Computed values

anatase titania, Al at the Ti position (AlTi), charge +1, spin 1, about Cs symmetry, nucleus: Ti with 6 O at 1.85 to 2.10 Å, 2.1 Å from the atom with the most spin | r²SCAN on HSE06 geometries (remark: a lower, rearranged state exists) | ⁴⁷Ti quadrupolar coupling constant 23.3 MHz | integrated spin magnetization in the atom's Voronoi volume -0.025 electrons
CH3N(CH)CH2CH2N(CH2)CH3 adsorbed on CoAl(110) exposing both Al and Co atoms | optB88-vdW//rev-vdW-DF2 (remark: the same calculation in rev-vdW-DF2 missed its lab check; some starts fell apart, so it may be short-lived) | E_f [CH4(g)/NH3(g)/H2(g) reference] 5.57 eV
host-network oxygen near the interface of a-InGaZnO4 covered by a-Al2O3, 1.4 Å into the amorphous Al2O3 from interface 2, total charge +1, reaction: among the atoms of O-H, a step that breaks In-O, In-O, In-O, Zn-O, O-Al, O-H, Al-O and Al-O and forms In-O, In-O, In-O, O-Al, O-Al and O-H | r2SCAN (remark: one path at one site in one model; may include a change elsewhere in the stack; an end point may not be fully relaxed; the products have a lower arrangement; not checked against measurements) | reaction energy 0.84 eV
single Ru atom adsorbed on the pristine β-Si3N4(0001) surface | HSE06+D3(BJ)//r²SCAN+rVV10 (remark: the same calculation in r2SCAN+rVV10 missed its lab check on metal adatoms; the surface is metastable, as it has a lower form) | Eb of the adatom relative to the free atom (negative = bound) -5.102 eV
tetragonal (P42/nmc) Hf0.5Zr0.5O2 with Sc on 12.5% of the cation sites and compensating vacancies on 3.12% of the O sites, clamped to the polar phase's (111) plane at 0% biaxial strain, in its own lowest orientation, one quasi-random Hf14Zr14Sc4O62 cell | PBEsol (remark: not checked against measurements) | shortest pseudocubic lattice parameter 5.055 angstrom | intermediate pseudocubic lattice constant 5.056 angstrom | longest pseudocubic axis 5.135 angstrom
polar Pca2₁ phase of ZrO2 with 3.12 cat.% Ba and 6.25 cat.% Ta, stress-free, one quasi-random Zr29Ta2BaO64 cell | r2SCAN (remark: not checked against measurements) | lattice parameter a 5.304 angstrom | b-axis length 5.088 angstrom | lattice parameter c 5.117 angstrom
Si (elemental silicon) in Fd-3m, no. 227, Li interstitial at an extrinsic (111) SF, charge +1 | r²SCAN (VASP) | net Bader charge on Li at the most stable site in or next to the fault 0.9 e | minimum Li–Si separation for the most stable site at or adjacent to the fault 2.568 angstrom | Bader charge on Li in the bulk-like region far from the fault 0.8 e | d_min(Li–Si) far from the fault 2.438 angstrom
4H-carborundum in P63mc, no. 186, H interstitial (H_i), 4H polytype, charge +1, no free-carrier scattering, 1e20 defects/cm³ | r²SCAN + T-matrix and Boltzmann transport (remark: this method missed its lab check on dopants that give free carriers; the defect's scattering is probably a little low; rough, as an atom is too loosely held to be harmonic) | average rate of phonon scattering by defects at 2 THz from bond-stiffness changes alone 0.19 ns⁻¹ | average rate of phonon scattering by defects at 3 THz from bond-stiffness changes alone 1.8 ns⁻¹ | average rate of phonon scattering by defects at 4 THz from bond-stiffness changes alone 97 ns⁻¹ | average rate of phonon scattering by defects at 6 THz from bond-stiffness changes alone 120 ns⁻¹ | average rate of phonon scattering by defects at 8 THz from bond-stiffness changes alone 38 ns⁻¹ | average rate of phonon scattering by defects at 12 THz from bond-stiffness changes alone 55 ns⁻¹
adsorbate-free Ir(111), surface Ir atom (bonded to H and 9 Ir, and to C of the adsorbate; level with the adsorbate-free surface's top heavy atom) beside reacted BMe3 (split into C2H6B (on Ir) and CH3 (on Ir)), coverage 0.98 per nm² | PBEsol ΔSCF on r²SCAN+rVV10 geometries (remark: its lab check passed, but had no case like this; other products may be lower) | Ir 4f7/2 binding energy (referenced to the Fermi level, calibrated to one measured line) 60.66 eV | iridium 4f7/2 core-electron binding energy shift (ΔCEBE) from the same level in the substrate -0.15 eV
C (carbon) in Fd-3m, no. 227, Ga at a substitutional site (GaC), in its lowest form at each charge | HSE06 | diagonal component of the isotropic elastic dipole tensor, P11 = P22 = P33 (charge state -1, EF at VBM, positive for lattice expansion) 31.7 eV
the reaction Ni(CH3C(O)CHC(CH2)O)* → Ni* + CH3C(O)CHC(CH2)O* on Ni(111) | r²SCAN+rVV10//rev-vdW-DF2 (remark: the same calculation in rev-vdW-DF2 missed its lab check) | forward activation barrier from the adsorbed reactant 0.94 eV
amorphous Ga-Zn-O with Ga:Zn = 2:1, O atom (bonded to 2 Ga and 1 Zn; 3.98 Å from the defect) at interstitial H (charge -1; as H on metal; nearest metals Zn at 1.6 Å, Zn at 1.7 Å, Zn at 2.4 Å, Zn at 2.8 Å and Ga at 3.5 Å) | r2SCAN (remark: such values missed their lab check; a learned potential made the glass; usually not the lowest form at this charge; includes a lasting rearrangement of the glass) | NQCC C_Q for ¹⁷O -4.69 MHz | quadrupolar asymmetry parameter ηQ 0.82